Simulation summary

Sn7Se2Te5 in C2/m | vdW-DF3-opt1 (remark: doubtful: it includes the strain energy of another functional's geometry) | ΔHf -0.32 eV atom⁻¹
Cu2BeSiS3Se in Cm | r²SCAN+SOC | ΔHf -0.65 eV atom⁻¹
Rb2NaAuO in P4/mmm | r²SCAN | ΔHf -0.83 eV atom⁻¹
Zr3Ti3Te4 in Amm2 | HSE06+D3(BJ) | ΔHf -0.74 eV atom⁻¹